tetragonal TiNbCN (P4/mmm), (110) surface plane, 4.3 Å film by DFT-PBE (remark: doubtful: it includes the strain energy of another functional's geometry) -> surface energy 1.48 J/m²
Sr2FeO4, (001) thin film, about 12 Å thick (on the ordered crystal's own axes), with Cd for the outermost Sr by DFT-PBEsol -> density of states within about 0.2 eV of the Fermi level 0.275 states/eV per atom, spin polarisation near the Fermi level -51.71 %, largest spin moment on one atom 2.686 μB